Simulation summary

| crystal | system | method | remark | gas-phase electronic term ΔE‡_gas of the Gibbs energy of activation at 25 °C [kJ/mol] | continuum solvation component of the Gibbs free energy barrier at 25 °C [kJ/mol] | zero-point energy contribution to the Gibbs free energy of activation at 25 °C [kJ/mol] | thermal enthalpy component of the free energy barrier at 25 °C [kJ/mol] | entropic contribution (−TΔS‡) to the Gibbs free energy of activation at 25 °C [kJ/mol] |
|---|---|---|---|---|---|---|---|---|
| Si-Br acid hydrolysis of Si(SiH₃)₃-Br with H₃O⁺ (halogen-etched Si cluster model, aqueous) | no further explicit waters, etchant at 1 mol/L, direct path with no adduct | ωB97M-V/SMD//B3LYP-D4 | this method missed its lab check; with so few waters the barrier may be far off | 67.2 | 97.9 | -4.0 | -2.6 | 40.2 |
| Si–N bond cleavage in the silicon nitride cluster model Si(NH₂)(OH)₂-NH₂ by two HF molecules in aqueous solution | reactants plus 3 explicit H2O, preformed etchant complex conc. 1 M, associative mechanism | ωB97M-V/SMD//B3LYP-D4 | this method missed its lab check; ωB97M-V's Si-N barriers are far below those from measured etch rates | 16.9 | 35.1 | -9.7 | 2.2 | -4.6 |
| NH₃-mediated water attack that cleaves the Si–C bond of Si(OH)F₂-CH₃ (a molecular model of a low-κ organosilicate) in aqueous solution | with 3 extra explicit water molecules and 1 M etchant, via an associative route | ωB97M-V/SMD//B3LYP-D4 | this method missed its lab check | 81.4 | 5.8 | 4.1 | -3.5 | 60.1 |
| the aqueous cleavage of the Si-O bond of Si(CH2CH2CF3)(CH3)2-OSiH3 (a cluster model of a silylated oxide or low-k film) by water (helped by H3PO4) | 3 further explicit waters, etchant at 1 mol/L, direct path with no adduct | ωB97M-V/SMD//B3LYP-D4 | this method missed its lab check | 42.2 | -12.3 | 10.3 | -1.7 | 63.6 |
| the aqueous cleavage of the Si-O bond of Si(OH)3-OH by water | no further explicit waters, etchant at 1 mol/L, associative path | ωB97M-V/SMD//B3LYP-D4 | this method missed its lab check | 83.6 | 23.9 | 4.4 | -5.2 | 32.9 |
| Si–N bond cleavage in Si(CH₃)₂(NH₂)-NHSiH₃ (a cluster model of SiCN) by H₂F₃⁻ in aqueous solution | with 3 extra explicit water molecules and 1 M etchant, via an associative route | ωB97M-V/SMD//B3LYP-D4 | this method missed its lab check; probably overstates the barrier, as another protonated group would leave first; ωB97M-V's Si-N barriers are far below those from measured etch rates | 72.0 | -39.8 | 7.5 | -2.9 | 6.3 |
| aqueous-phase Si–Ge bond scission by HF + H₃O⁺ in the SiGe model cluster SiH(GeH₃)₂-GeH₃ | extra explicit H2O: 3, etchant: 1 mol/L, preassociated, pathway: direct, no adduct | ωB97M-V/SMD//B3LYP-D4 | this method missed its lab check; a lower path may exist; ωB97M-V's barriers for Ge and SiGe are far above those from measured etch rates | 167.1 | -97.1 | 7.8 | 0.9 | 54.6 |
| HfF₃-NHHf(OH)₃ + H₂O₂ reaction (aq, Hf–N cleavage, O–O retained, cluster model of oxidized Hf nitride surface) | 3 extra explicit H2O, [etchant] = 1 M, incoming ligand coordinates to the metal first | ωB97M-V/SMD//B3LYP-D4 | this method missed its lab check; the metal has fewer neighbors than in many solids, so may react far more easily than its film; the metal may hold too few waters; ωB97M-V's barriers on metals are below measured ones; forms with a further bridge, which can be much lower, were left out | 133.9 | -55.3 | -6.1 | -1.3 | 1.9 |
| H₃O⁺-mediated Si–O bond hydrolysis in Si(CH₃)₂(OH)–OH (low-k SiCOH cluster model) in aqueous solution | with 3 extra explicit water molecules and 1 M etchant, via an associative route | ωB97M-V/SMD//B3LYP-D4 | this method missed its lab check; probably too high, as the hydronium must stay beside the bond | -58.3 | 56.3 | 19.7 | -3.3 | 59.4 |
| aqueous cleavage of the Si-Si bond of SiH(OH)-SiH2 in the ring SiH(OH)(SiH2)5 (a cluster model of amorphous silicon) by water | direct pathway with no adduct intermediate, in pure water, 3 extra water molecules treated explicitly | ωB97M-V/SMD//B3LYP-D4 | this method missed its lab check | 105.3 | -68.9 | 4.8 | -2.4 | 49.8 |
| the aqueous cleavage of the Si-Ge bond of Si(OH)F2-GeH3 (a cluster model of SiGe) by F⁻ | 3 further explicit waters, etchant at 1 mol/L, associative path | ωB97M-V/SMD//B3LYP-D4 | this method missed its lab check; ωB97M-V's barriers for Ge and SiGe are far above those from measured etch rates | 35.6 | 23.4 | -8.2 | -0.9 | 0.7 |
| Al–Sb bond cleavage in AlCl₂(H₂O)-SbH₂ (a cluster model of AlSb) by OH⁻ in aqueous solution | microsolvated by 3 additional H2O, c(etchant) = 1 mol/L, bond hydrolysis | ωB97M-V/SMD//B3LYP-D4 | this method missed its lab check; the metal has fewer neighbors than in many solids, so may react far more easily than its film; the metal may hold too few waters; ωB97M-V's barriers on metals are below measured ones | 73.0 | -47.6 | -3.1 | -1.5 | 0.6 |
| splitting of the Si–N linkage of Si(OSiH₃)₃-NHSiH₃ (a molecular model of silicon oxynitride) by H₃PO₄ acting with the H₃O⁺ cation in aqueous media | reactants plus 3 explicit H2O, preformed etchant complex conc. 1 M, associative mechanism | ωB97M-V/SMD//B3LYP-D4 | this method missed its lab check; ωB97M-V's Si-N barriers are far below those from measured etch rates | -74.8 | 25.3 | 20.7 | -2.6 | 69.0 |
| oxidation of the Si-Si bond of Si(SiH₃)₂F-SiH₃ (Si cluster model) by peracetic acid(aq) with HF(aq) | 1 mol dm⁻³ preassociated etchant, 3 further water molecules treated explicitly, oxidation in more than one elementary step | ωB97M-V/SMD//B3LYP-D4 | this method missed its lab check | 60.0 | -30.7 | -1.1 | 0.2 | 55.3 |
| Si–N bond-breaking reaction between HF₂⁻ and SiF₂-NH in the Si3N4 model ring SiF₂NH(SiH₂NH) under aqueous conditions | with 3 extra explicit water molecules and 1 M etchant, via an associative route | ωB97M-V/SMD//B3LYP-D4 | this method missed its lab check; rough, as its top isn't a saddle; ωB97M-V's Si-N barriers are far below those from measured etch rates | -62.0 | 36.2 | 5.9 | 3.7 | 42.7 |
| joint attack of aqueous HF and H₃O⁺ on cluster-modeled low-k organosilicate (Si(OSiH₃)₂(OH)-CH₃) with Si-C bond rupture | reactants plus 3 explicit H2O, preformed etchant complex conc. 1 M, associative mechanism | ωB97M-V/SMD//B3LYP-D4 | this method missed its lab check | 52.2 | 50.3 | 4.8 | 0.4 | 56.8 |
| the aqueous oxidation of the Si-C bond of Si(OH)2F-CH3 (a cluster model of a low-k organosilicate) by peracetic acid | 3 further explicit waters, etchant at 1 mol/L, multistep oxidation | ωB97M-V/SMD//B3LYP-D4 | this method missed its lab check; B3LYP-D4 and ωB97M-V disagree, so the saddle may be misplaced; probably too high, as this functional overestimates saddles with a long O-O bond | 77.7 | 6.7 | 9.9 | -5.2 | 63.0 |
| Si-O cleavage by aqueous acetic acid in a SiF₃-OSi(OH)₃ cluster representing SiO₂ | with 3 extra explicit water molecules and 1 M etchant, via an associative route | ωB97M-V/SMD//B3LYP-D4 | this method missed its lab check | 13.8 | -33.8 | 7.2 | -4.4 | 66.0 |
| reaction of the F⁻ anion with the silicon nitride model compound SiF₃-N(SiH₃)₂ to break the Si–N bond under aqueous conditions | with 4 extra explicit water molecules and 1 M etchant, via an associative route | ωB97M-V/SMD//B3LYP-D4 | this method missed its lab check; ωB97M-V's Si-N barriers are far below those from measured etch rates | 146.0 | -93.4 | -8.8 | -7.6 | 18.7 |
| aqueous-phase rupture of the Si–O linkage by the HF/H₃O⁺ pair in zirconium silicate modeled as the cluster SiF₃-OZr(OH)₃ | reactants plus 3 explicit H2O, preformed etchant complex conc. 1 M, associative mechanism | ωB97M-V/SMD//B3LYP-D4 | this method missed its lab check; the metal has fewer neighbors than in many solids, so may react far more easily than its film; the metal may hold too few waters; forms with a further bridge, which can be much lower, were left out | 87.6 | -49.3 | -2.5 | -1.3 | 2.1 |
| aqueous cleavage of the Si-O bond of Si-OH at a corner of the cube Si8O12, whose other corners bear H (a cluster model of SiO2) by OH⁻ | with 3 extra explicit water molecules and 1 M etchant, via an associative route | ωB97M-V/SMD//B3LYP-D4 | this method missed its lab check | 44.0 | 20.8 | -3.6 | -3.1 | 7.1 |
| aqueous HF-assisted H₂O₂ oxidation of the Si-H bond of SiH(GeH₃)₂-H, a cluster model for SiGe | 1 mol dm⁻³ preassociated etchant, 3 further water molecules treated explicitly, oxidation in more than one elementary step | ωB97M-V/SMD//B3LYP-D4 | this method missed its lab check | 123.1 | -23.3 | -4.1 | 1.9 | 47.5 |
| the aqueous cleavage of the Si-H bond of SiH(SiH3)2-H (a cluster model of silicon) by HF | 2 further explicit waters, etchant at 1 mol/L, associative path | ωB97M-V/SMD//B3LYP-D4 | this method missed its lab check | 129.0 | -68.4 | 5.0 | -1.2 | 50.3 |
| the aqueous cleavage of the Si-N bond of SiF3-N(CH3)2 (a cluster model of SiCN) by water | 3 further explicit waters, in pure water, associative path | ωB97M-V/SMD//B3LYP-D4 | this method missed its lab check; ωB97M-V's Si-N barriers are far below those from measured etch rates | 23.6 | 35.7 | -11.1 | 1.5 | -5.9 |